First-principles data

linear response in r2SCAN gives Zr3Ru4In [Im-3m] (spin-orbit: if heavy) a r2SCAN electron-phonon coupling constant λ including any spin-orbit correction of 0.15.